1. Ag7Ni in C2/m: HSE06 density of states within about 0.2 eV of the Fermi level 0.281 states/eV per atom
2. ScNi2Sb in Fm-3m: vdW-DF-C09 density of states within about 0.2 eV of the Fermi level 0.475 states/eV per atom, mean Fermi velocity 3.646 10⁵ m/s
3. TiTa2Ge2 in P4/mbm, +2.25% shear strain between [001] and [100]: rMS-RPBEl density of states within about 0.2 eV of the Fermi level 0.323 states/eV per atom
4. NbMo2SiN2 in P4mm: HSE06 density of states within about 0.2 eV of the Fermi level 0.419 states/eV per atom
5. Sc5P4S in I4/mmm: r²SCAN density of states within about 0.2 eV of the Fermi level 0.190 states/eV per atom
6. Ge4Si3C in R3m, -1.5% biaxial strain in the (11-20) plane: r²SCAN density of states within about 0.2 eV of the Fermi level 0.052 states/eV per atom, energy relative to the unstrained cell 5.872 meV/atom, mean in-plane stress, positive in tension -3.321 GPa
7. SnTiSSe3 in Pm: HSE06 density of states within about 0.2 eV of the Fermi level 0.100 states/eV per atom
8. LiMnBi in P4/nmm, on the lattice of LiMnSb: PBEsol density of states within about 0.2 eV of the Fermi level 0.709 states/eV per atom, spin polarisation near the Fermi level -33.80 %, largest spin moment on one atom 3.641 μB, orbital moment of the most magnetic element 0.096 μB
9. TiCo3 in Pm-3m, on the lattice of ZrCo3: PBEsol density of states within about 0.2 eV of the Fermi level 1.169 states/eV per atom, mean Fermi velocity 2.275 10⁵ m/s, spin polarisation near the Fermi level -86.71 %, shear modulus (Hill average) 67.87 GPa, Young's modulus (Hill average) 173.1 GPa, elastic constant C11 184.8 GPa
10. TaMoNiAl in F-43m, +0.75% uniaxial strain along [001]: PBEsol density of states within about 0.2 eV of the Fermi level 0.503 states/eV per atom, mean Fermi velocity 2.376 10⁵ m/s, energy relative to the unstrained cell 0.419 meV/atom, uniaxial stress, positive in tension 1.286 GPa
11. CaAu3Ni2 in P6/mmm, on the lattice of BaAu3Ni2: PBEsol density of states within about 0.2 eV of the Fermi level 0.648 states/eV per atom, spin polarisation near the Fermi level -20.91 %, shear modulus (Hill average) 40.39 GPa, Young's modulus (Hill average) 106.0 GPa, elastic constant C11 129.4 GPa, elastic constant C12 65.77 GPa
12. PdSn6 in P4/mmm: LDA+SOC (remark: doubtful) density of states within about 0.2 eV of the Fermi level 0.379 states/eV per atom
13. Ba2ZnSn in Imm2: PBEsol (remark: doubtful) density of states within about 0.2 eV of the Fermi level 0.759 states/eV per atom
14. HfCrN in P4/nmm, +2% uniaxial strain along [001]: rMS-RPBEl density of states within about 0.2 eV of the Fermi level 0.468 states/eV per atom, energy relative to the unstrained cell 4.387 meV/atom, uniaxial stress, positive in tension 6.538 GPa
15. PdIn2 in Fm-3m: SCAN density of states within about 0.2 eV of the Fermi level 0.361 states/eV per atom, mean Fermi velocity 12.23 10⁵ m/s
16. CoSi2 in C2/m: HSE06 density of states within about 0.2 eV of the Fermi level 0.263 states/eV per atom
17. Au3Cu in Pmmn: LDA density of states within about 0.2 eV of the Fermi level 0.308 states/eV per atom
18. Ga4BN4As in R3m, at 1 GPa: PBEsol density of states within about 0.2 eV of the Fermi level 0.120 states/eV per atom
19. Nb3Te2 in I4/mmm: rev-vdW-DF2 density of states within about 0.2 eV of the Fermi level 0.498 states/eV per atom, shear modulus (Hill average) 32.76 GPa, Young's modulus (Hill average) 83.97 GPa, elastic constant C11 202.6 GPa, elastic constant C12 66.70 GPa, elastic constant C13 22.22 GPa
20. TaWIr6 in P-6m2: HSE06 density of states within about 0.2 eV of the Fermi level 0.311 states/eV per atom
21. MnFe3Pd3Ni in Pmm2: r²SCAN density of states within about 0.2 eV of the Fermi level 0.554 states/eV per atom, spin polarisation near the Fermi level -54.35 %, largest spin moment on one atom 3.790 μB
22. HfNi3Si4 in Pm, -4.5% biaxial strain in the (010) plane, other dimensions held: PBEsol density of states within about 0.2 eV of the Fermi level 0.369 states/eV per atom, energy relative to the unstrained cell 75.60 meV/atom, mean in-plane stress, positive in tension -22.05 GPa
23. TaNbB3 in Amm2: AM05 density of states within about 0.2 eV of the Fermi level 0.261 states/eV per atom
24. LaCu2Ga in P63/mmc: PBEsol (remark: doubtful) density of states within about 0.2 eV of the Fermi level 0.818 states/eV per atom